DFT results

When V_O defect in the interface region of a-ZrO₂ on a-Al₂O₃ (within a-ZrO₂, 5.4 Å beyond interface 1, first shell of 3 Zr) is calculated with TASK (remark: one site in one model; a lower structure may be missing; the same calculation in HSE06 missed its lab check), the effective correlation energy U (negative for negative-U behavior), charge state +1 is -0.02 eV. When the etch step (*Si)2(*SiF)Si• + SF6(g) → (*Si)2(*SiF)SiF + SF5(g) (the dangling bond taking F from SF6) on F-terminated Si(100)-(2×1), one F per dimer atom (simulation cell with a 1.18 nm² cross-section parallel to the surface) is calculated with transition-state theory on RPBE//r2SCAN+rVV10 (remark: r2SCAN+rVV10 missed its lab check on barriers; semilocal DFT tends to lower or remove radicals' barriers), the log10 of the rate in s⁻¹ at which a free site reacts over the barrier with the gas at 1 Torr, 25 °C is -2.9, the log10 of the rate in s⁻¹ at which a free site reacts over the barrier with the gas at 1 Torr, 250 °C is -0.1 and the log10 of the rate in s⁻¹ at which a free site reacts over the barrier with the gas at 1 Torr, 600 °C is 1.6. When a C–vacancy defect pair (CAl–VAl) in alpha-Al₂O₃ (spin-1/2 center with charge -1 and roughly C1 symmetry) is calculated with HSE, the sum of Al atomic spin populations is -0.01 electrons, the sum of C atomic spin populations is 0.00 electrons and the sum of O atomic spin populations is 1.01 electrons. When wz-AlN:In,Lu with 4.17% In and 4.17% Lu as percentages of all cation sites (stress-free, Al₄₄In₂Lu₂N₄₈ SQS supercell, one configuration, monodomain) is calculated with HSE (remark: the same calculation in r2SCAN+rVV10 missed its lab check), the 33 component of the piezoelectric strain tensor d is 6.2 pm/V, the 31 component of the piezoelectric strain tensor d is -2.6 pm/V, the 15 component of the piezoelectric strain tensor d is -2.9 pm/V and the effective piezoelectric coefficient d33,f of a clamped film along c is 4.54 pm/V. We ran ωB97X-D3(BJ) on gaseous WOCl4(OMe2)⁻ (doublet, anion of: tetrachloro(dimethyl ether)oxotungsten) and found that its Hirshfeld charge of the tungsten atom is 0.48 e, its Hirshfeld net atomic charge of the lone O substituent at the central W is -0.31 e, its Hirshfeld charge per Cl atom is -0.29 e, its Hirshfeld charge on the dimethyl ether ligand is 0.00 e, its spin population (Hirshfeld) of the tungsten atom is 0.81 and its Hirshfeld spin density on the terminal O of the central W atom is -0.04. When a free-standing (110) slab of polar orthorhombic (Pca21) Hf₀.₅Zr₀.₅O₂ with 8 cation layers (polar axis c, Hf and Zr in alternate planes, with 1 × (3 O replaced by 2 N) on each face per 37 Å² cell) is calculated with HSE06 on r2SCAN+rVV10 geometries (remark: this method missed its lab check; the k-mesh can miss a band edge), the bulk-referenced IP of the surface with the higher vacuum energy is 6.66 eV and the ionisation potential from the bulk valence band maximum at the lower-vacuum-level face is 6.28 eV. We ran optB88-vdW//rev-vdW-DF2 on HiPr-amd adsorbed on Ni/Si-terminated NiSi(111) (HiPr-amd: N,N'-diisopropylacetamidine) (remark: the same calculation in rev-vdW-DF2 missed its lab check) and found that its energy of adsorption (negative = exothermic) is -2.41 eV and its ΔEf (vs. CH₄(g), NH₃(g), H₂(g)) is 4.22 eV. We ran HSE06 (relaxed in HSE06) on molecular O₂ trapped interstitially in an amorphous In/Ga/Zn oxide, In:Ga:Zn = 3:1:1 (site: beside a void, species at charge 0: triplet O₂, metal bonds: In at 2.59 Å for one O, none for the other O) (remark: a learned potential made the glass; not checked against measurements, and a related check on crystals missed; one site in one model; includes a lasting rearrangement of the glass) and found that its charge-state transition level (2-/0) under the CBM is 0.38 eV, its charge-state transition level (-/0) under the CBM is 0.58 eV and its charge-state transition level (2-/-) under the CBM is 0.19 eV. We ran transition-state theory on r2SCAN+rVV10 on H2O adsorbed on a full inhibitor layer of 3-hexyne (bound by hexyne + H* → C6H11*; 2.8 per nm²) on Cu₂O(100) surface bearing 5.6 bridging OH groups per nm², representing the native oxide of copper (1.43 nm² supercell, gas pressure 10 Pa) (remark: this method missed its lab check on layers' densities and losses) and found that its log10 of the equilibrium fractional coverage of the molecular (non-dissociated) precursor state at 250 °C, ignoring its reactions is -6.6. We ran scalar-relativistic CCSD(T) on a neutral Ti atom interacting with a neutral Ir atom in vacuum (pair energy minus the sum of the isolated-atom energies, lowest state found) (remark: not checked against measurements) and found that its V(r = 0.4 Å) is 4341.6 eV, its V(r = 0.45 Å) is 3041.8 eV, its V(r = 0.5 Å) is 2189.6 eV, its V(r = 0.6 Å) is 1205.6 eV, its V(r = 0.7 Å) is 678.7 eV and its V(r = 0.8 Å) is 385.8 eV. When Y incorporated on the Hf sublattice (YHf) in o-HfO₂ [Pca2₁] (M_tot = 2 μ_B at q = +1, M_tot = 1 μ_B at q = 0) is calculated with HSE (remark: the same atoms are lower as another defect; from an extrapolated curve; such values missed their lab check), the ΔE_rel at q = +1, initial geometry q = 0 is 0.99 eV and the S (q = +1, from the q = 0 geometry) is 29. We ran CCSD(T)-corrected RPA+rSE//r2SCAN+rVV10 on SiCl₄ on mixed Cl/NH-terminated β-Si₃N₄(0001), 6.0 Cl and 6.0 NH per nm² (undissociated, 0.67 molecules/nm²) (remark: not checked against measurements) and found that its adsorption energy, defined as E(adsorbate/surface) − E(surface) − E(free adsorbate) is -0.32 eV. When the reaction CH3CCHC(CH2)O* → CH3CCHCCH2* + O* on Al/Co-terminated CoAl(110) is calculated with harmonic transition-state theory on rev-vdW-DF2 (remark: this method missed its lab check on barriers), the log10 of the forward rate constant in s⁻¹ at 200 °C is 8.4, the log10 of the forward rate constant in s⁻¹ at 300 °C is 9.3, the log10 of the forward rate constant in s⁻¹ at 400 °C is 9.9 and the log10 of the site-normalized backward rate constant in s⁻¹ at unit coverages, 300 °C is 2.6. When wz-GaN:Mg,Ti with 8.33% Mg and 8.33% Ti as percentages of all cation sites (fully relaxed Ga₄₀Mg₄Ti₄N₄₈ supercell, one special quasi-random structure) is calculated with r²SCAN (remark: not checked against measurements), the static dielectric constant perpendicular to c at fixed strain is 10.27 and the static dielectric constant parallel to c at constant strain, ε∥^S is 11.97. We ran r2SCAN+rVV10 on the removal of one surface atom as SiF(g) on initially bare Si0.5Ge0.5(100), with buckled dimers (p(2×2)), after adsorbing 1.6 F per nm² (simulation cell with a 1.23 nm² cross-section parallel to the surface) (remark: not checked against measurements; an upper bound; one random arrangement of the alloy) and found that its E_removal (easiest site found, any ligands from the surface) is 4.97 eV. When amorphous InGaZnO4 (cooled at 270 K/ps) is calculated with r²SCAN (remark: a learned potential made the glass), the mean net Bader charge of In is 1.94 e, the mean net Bader charge of Ga is 1.94 e, the mean net Bader charge of Zn is 1.31 e and the mean net Bader charge of O is -1.30 e. When Sc on Si's site next to interstitial H in 4H-SiC [P63mc] (4H polytype, charge -2, Cs symmetry, atom: the defect's H, with 3 Si, 1 Sc and 3 C as neighbours) is calculated with r²SCAN, the largest principal self-force constant with all other atoms frozen is 10.4 eV/Å², the second-largest eigenvalue of the single-atom Hessian (all other atoms frozen) is 6.22 eV/Å², the on-site force constant along the softest direction (all other atoms fixed) is 5.70 eV/Å² and the harmonic zero-point energy difference (H minus D) is 76 meV. When an O atom (bonded to 1 Ga and 2 Zn at 1.81 to 2.01 Å) in gallium zinc oxide (amorphous, 1 Ga per 5 Zn) (quenched structure 2, no defects) is calculated with r2SCAN with semicore states (remark: such values missed their lab check; a learned potential made the glass), the ¹⁷O NMR quadrupolar coupling parameter C_Q is 4.54 MHz. When the reaction Ru(tmm)(CO)2* + H2 → Ru(tmm)(CO)(H2)* + CO on AlN(0001), with NH2 on three in four of the top Al atoms and NH3 on the rest, carrying the product of Ru(tmm)(CO)3 → Ru(tmm)(CO)2* + CO (1.00 nm² supercell, gas pressure 10 Pa) is calculated with transition-state theory on HSE06-D3(BJ)//r2SCAN+rVV10 (remark: not checked against measurements; the adsorbed and transition states count from slightly different forms of the surface; the polar slab has an unscreened field; the precursor's own reaction is doubtful; the reference surface relaxed to a lower form; with estimated vibrations), the log10 k_fwd (k_fwd in s⁻¹, adsorbed reactant) at 250 °C is -8.8. When the O-site N dopant in amorphous InGaZnO (In/Ga/Zn = 10/1/1) (site: O, original bonds: O–In 2.07 Å, O–In 2.10 Å, O–In 2.16 Å) is calculated with HSE06 (relaxed in HSE06) (remark: a learned potential made the glass; not checked against measurements, and a related check on crystals missed; one site in one model), the charge-state transition level (0/+) under the CBM is 0.77 eV, the charge-state transition level (-/0) under the CBM is -0.36 eV, the charge-state transition level (-/+) referenced to the VBM is 1.97 eV, the charge-state transition level (0/+) referenced to the VBM is 1.41 eV and the charge-state transition level (-/0) referenced to the VBM is 2.54 eV. We ran HSE06 on r2SCAN+rVV10 geometries on tetragonal (P42/nmc) Hf₀.₅Zr₀.₅O₂:Al with Al at a cation-site fraction of 6.25% and compensating V_O at an O-site fraction of 1.56% (in-plane lattice fixed to the polar phase's (111) plane at +2% biaxial strain, most stable orientation of this phase, one Hf₁₅Zr₁₅Al₂O₆₃ special quasirandom structure) (remark: not checked against measurements; the tetragonal cell is distorted, and is tetragonal only on average) and found that its theoretical band gap (counting any defect levels) is 5.68 eV. When Sn solutes at the coherent Σ3 (112) twin, tilt axis [11̄0], in bcc Mo (substituted for Mo, areal solute concentration 2.74 atoms/nm²) is calculated with r²SCAN, the shortest tin-molybdenum distance is 2.79 angstrom, the Bader charge of the Sn solute is -0.22 e and the grain boundary expansion relative to the clean boundary, measured along the boundary normal is 0.08 angstrom. We ran HSE on hexagonal Rh₃Si₂Y [P6/mmm] (after r2SCAN structural relaxation) and found that its G/A (ballistic) across (0001) is 0.760 ×10¹⁵ S/m², its G/A (ballistic) across (101̄0) is 0.239 ×10¹⁵ S/m², its G/A (ballistic) across (112̄0) is 0.243 ×10¹⁵ S/m² and its G/A (ballistic) across (101̄1) is 0.625 ×10¹⁵ S/m². When Ge on B's site in zinc-blende BP [F-43m] (charge +1, no free-carrier scattering, 1e20 defects/cm³) is calculated with PBEsol (partly with r2SCAN force constants) + T-matrix and Boltzmann transport (remark: the same calculation in r2SCAN missed its lab check on dopants that give free carriers; from a small supercell, whose images affect the defect strongly), the phonon thermal conductivity kph at 300 K for a Casimir length of 20 nm is 26.6 W/mK, the phonon thermal conductivity kph at 300 K for a Casimir length of 100 nm is 58.9 W/mK and the phonon thermal conductivity kph at 300 K for a Casimir length of 1000 nm is 98.8 W/mK.